Simulation summary

According to ωB97X-D3(BJ), gaseous Rh(NMe2)2⁺ (singlet, cation of: bis(dimethylamido)rhodium) (remark: a ground state's spin is unsure) has a Hirshfeld charge on the Rh atom of 0.53 e and a Hirshfeld charge on each dimethylamido ligand of 0.23 e. At the ωB97X-D3(BJ) level, gaseous Rh(MeCp)2 (name: bis(methylcyclopentadienyl)rhodium) shows a Hirshfeld charge on the Rh atom of 0.31 e, a Hirshfeld charge on each methylcyclopentadienyl ligand of -0.15 e, a Hirshfeld spin population on the Rh atom of 0.63 and a Hirshfeld spin population on each methylcyclopentadienyl ligand of 0.18. According to ωB97X-D3(BJ), gaseous Rh(EtCp)(C2H4) (name: (ethylcyclopentadienyl)(ethylene)rhodium) has a Hirshfeld charge on the Rh atom of 0.30 e, a Hirshfeld charge on the ethylcyclopentadienyl ligand of -0.08 e and a Hirshfeld charge on the ethylene ligand of -0.22 e. According to ωB97X-D3(BJ), gaseous RhHCl2⁻ (doublet, anion of: dichlorohydridorhodium) has a Hirshfeld charge on the Rh atom of 0.04 e, a Hirshfeld charge on the H atom of -0.09 e, a Hirshfeld charge on each Cl atom of -0.47 e, a Hirshfeld spin population on the Rh atom of 0.91, a Hirshfeld spin population on the H atom of -0.02 and a Hirshfeld spin population on each Cl atom of 0.06. At the ωB97X-D3(BJ) level, gaseous Rh(MeCp)(C2H4)⁻ (doublet, anion of: (ethylene)(methylcyclopentadienyl)rhodium) shows a Hirshfeld charge on the Rh atom of 0.16 e, a Hirshfeld charge on the methylcyclopentadienyl ligand of -0.64 e, a Hirshfeld charge on the ethylene ligand of -0.52 e, a Hirshfeld spin population on the Rh atom of 0.81, a Hirshfeld spin population on the methylcyclopentadienyl ligand of 0.16 and a Hirshfeld spin population on the ethylene ligand of 0.03. According to ωB97X-D3(BJ), gaseous RhMe⁻ (doublet, anion of: methylrhodium) has a Hirshfeld charge on the Rh atom of -0.57 e, a Hirshfeld charge on the methyl ligand of -0.43 e, a Hirshfeld spin population on the Rh atom of 0.99 and a Hirshfeld spin population on the methyl ligand of 0.01. At the ωB97X-D3(BJ) level, gaseous RhH3 (name: rhodium trihydride) shows a Hirshfeld charge on the Rh atom of 0.22 e and a Hirshfeld charge on each H atom of -0.07 e. At the ωB97X-D3(BJ) level, gaseous Rh(CO)3⁺ (singlet, cation of: tricarbonylrhodium) shows a Hirshfeld charge on the Rh atom of 0.45 e, a least positive Hirshfeld charge on one carbonyl ligand of 0.16 e and a most positive Hirshfeld charge on one carbonyl ligand of 0.20 e. According to ωB97X-D3(BJ), gaseous Rh(NH2)(OAc)2 (name: bis(acetato)(amido)rhodium) has a Hirshfeld charge on the Rh atom of 0.51 e, a Hirshfeld charge on the amido ligand of -0.04 e and a Hirshfeld charge on each acetato ligand of -0.24 e. At the ωB97X-D3(BJ) level, gaseous Rh(thd)(CO)2⁻ (doublet, anion of: dicarbonyl(2,2,6,6-tetramethyl-3,5-heptanedionato)rhodium) shows a Hirshfeld charge on the Rh atom of 0.14 e, a Hirshfeld charge on the 2,2,6,6-tetramethyl-3,5-heptanedionato ligand of -0.59 e, a Hirshfeld charge on each carbonyl ligand of -0.28 e, a Hirshfeld spin population on the Rh atom of 0.49, a Hirshfeld spin population on the 2,2,6,6-tetramethyl-3,5-heptanedionato ligand of 0.09 and a Hirshfeld spin population on each carbonyl ligand of 0.21. According to ωB97X-D3(BJ), gaseous Rh(NH2)2⁺ (singlet, cation of: diamidorhodium) (remark: a ground state's spin is unsure) has a Hirshfeld charge on the Rh atom of 0.74 e and a Hirshfeld charge on each amido ligand of 0.13 e. According to ωB97X-D3(BJ), gaseous Rh(allyl)3⁻ (doublet, rearranged, anion of: tris(allyl)rhodium) has a Hirshfeld charge on the Rh atom of 0.33 e and a Hirshfeld spin population on the Rh atom of 0.59. According to ωB97X-D3(BJ), gaseous Rh(CO)⁺ (triplet, cation of: carbonylrhodium) has a Hirshfeld charge on the Rh atom of 0.81 e, a Hirshfeld charge on the carbonyl ligand of 0.19 e, a Hirshfeld spin population on the Rh atom of 1.94 and a Hirshfeld spin population on the carbonyl ligand of 0.06. At the ωB97X-D3(BJ) level, gaseous RhOF2⁻ (triplet, anion of: difluorooxorhodium) shows a Hirshfeld charge on the Rh atom of 0.36 e, a Hirshfeld charge on the O atom of -0.46 e, a least positive Hirshfeld charge on one F atom of -0.47 e, a most positive Hirshfeld charge on one F atom of -0.42 e, a Hirshfeld spin population on the Rh atom of 1.25 and a Hirshfeld spin population on the O atom of 0.61. At the ωB97X-D3(BJ) level, gaseous Rh(C4H6) (name: (butadiene)rhodium) shows a Hirshfeld charge on the Rh atom of 0.24 e, a Hirshfeld charge on the butadiene ligand of -0.24 e, a Hirshfeld spin population on the Rh atom of 0.86 and a Hirshfeld spin population on the butadiene ligand of 0.14. At the ωB97X-D3(BJ) level, gaseous Rh(chd) (name: (1,3-cyclohexadiene)rhodium) shows a Hirshfeld charge on the Rh atom of 0.19 e, a Hirshfeld charge on the 1,3-cyclohexadiene ligand of -0.19 e, a Hirshfeld spin population on the Rh atom of 0.85 and a Hirshfeld spin population on the 1,3-cyclohexadiene ligand of 0.15. At the ωB97X-D3(BJ) level, gaseous Rh(NH2)⁻ (doublet, anion of: amidorhodium) shows a Hirshfeld charge on the Rh atom of -0.56 e, a Hirshfeld charge on the amido ligand of -0.44 e, a Hirshfeld spin population on the Rh atom of 0.98 and a Hirshfeld spin population on the amido ligand of 0.02. At the ωB97X-D3(BJ) level, gaseous RhBr(CO)⁻ (doublet, anion of: bromo(carbonyl)rhodium) shows a Hirshfeld charge on the Rh atom of -0.11 e, a Hirshfeld charge on the Br atom of -0.54 e, a Hirshfeld charge on the carbonyl ligand of -0.35 e, a Hirshfeld spin population on the Rh atom of 1.05, a Hirshfeld spin population on the Br atom of 0.01 and a Hirshfeld spin population on the carbonyl ligand of -0.06. According to ωB97X-D3(BJ), gaseous RhF6 (name: rhodium hexafluoride) has a Hirshfeld charge on the Rh atom of 1.05 e, a Hirshfeld charge on each F atom of -0.17 e, a Hirshfeld spin population on the Rh atom of 1.76 and a Hirshfeld spin population on each F atom of 0.21. According to ωB97X-D3(BJ), gaseous RhOCl2⁻ (triplet, anion of: dichlorooxorhodium) has a Hirshfeld charge on the Rh atom of 0.28 e, a Hirshfeld charge on the O atom of -0.35 e, a Hirshfeld charge on each Cl atom of -0.46 e, a Hirshfeld spin population on the Rh atom of 1.16, a Hirshfeld spin population on the O atom of 0.72 and a Hirshfeld spin population on each Cl atom of 0.06. At the ωB97X-D3(BJ) level, gaseous RhCp(C2H4)(CO)⁻ (doublet, anion of: carbonyl(cyclopentadienyl)(ethylene)rhodium) shows a Hirshfeld charge on the Rh atom of 0.25 e, a Hirshfeld charge on the cyclopentadienyl ligand of -0.56 e, a Hirshfeld charge on the ethylene ligand of -0.33 e, a Hirshfeld charge on the carbonyl ligand of -0.36 e, a Hirshfeld spin population on the Rh atom of 0.51 and a Hirshfeld spin population on the cyclopentadienyl ligand of 0.17. According to ωB97X-D3(BJ), gaseous Rh(CO)3(NO)⁻ (doublet, anion of: tricarbonyl(nitrosyl)rhodium) has a Hirshfeld charge on the Rh atom of 0.06 e, a least positive Hirshfeld charge on one carbonyl ligand of -0.27 e, a most positive Hirshfeld charge on one carbonyl ligand of -0.26 e, a Hirshfeld charge on the nitrosyl ligand of -0.28 e, a Hirshfeld spin population on the Rh atom of -0.04 and a lowest Hirshfeld spin population on one carbonyl ligand of 0.00. According to ωB97X-D3(BJ), gaseous Rh(thd)⁺ (doublet, cation of: (2,2,6,6-tetramethyl-3,5-heptanedionato)rhodium) has a Hirshfeld charge on the Rh atom of 0.76 e, a Hirshfeld charge on the 2,2,6,6-tetramethyl-3,5-heptanedionato ligand of 0.24 e, a Hirshfeld spin population on the Rh atom of 0.98 and a Hirshfeld spin population on the 2,2,6,6-tetramethyl-3,5-heptanedionato ligand of 0.02. At the ωB97X-D3(BJ) level, gaseous Rh(OMe)⁻ (doublet, anion of: methoxorhodium) (remark: a ground state's spin is unsure) shows a Hirshfeld charge on the Rh atom of -0.45 e, a Hirshfeld charge on the methoxo ligand of -0.55 e, a Hirshfeld spin population on the Rh atom of 0.96 and a Hirshfeld spin population on the methoxo ligand of 0.04. According to ωB97X-D3(BJ), gaseous Rh(OAc)3 (name: tris(acetato)rhodium) has a Hirshfeld charge on the Rh atom of 0.58 e and a Hirshfeld charge on each acetato ligand of -0.19 e. At the ωB97X-D3(BJ) level, gaseous Rh(C5Me5)(CO)2⁻ (doublet, anion of: dicarbonyl(pentamethylcyclopentadienyl)rhodium) shows a Hirshfeld charge on the Rh atom of 0.19 e, a Hirshfeld charge on the pentamethylcyclopentadienyl ligand of -0.59 e, a least positive Hirshfeld charge on one carbonyl ligand of -0.31 e, a most positive Hirshfeld charge on one carbonyl ligand of -0.29 e, a Hirshfeld spin population on the Rh atom of 0.41 and a Hirshfeld spin population on the pentamethylcyclopentadienyl ligand of 0.25. At the ωB97X-D3(BJ) level, gaseous Rh(CO)(CNMe)⁻ (singlet, anion of: carbonyl(methyl isocyanide)rhodium) shows a Hirshfeld charge on the Rh atom of -0.16 e, a Hirshfeld charge on the carbonyl ligand of -0.41 e and a Hirshfeld charge on the methyl isocyanide ligand of -0.44 e.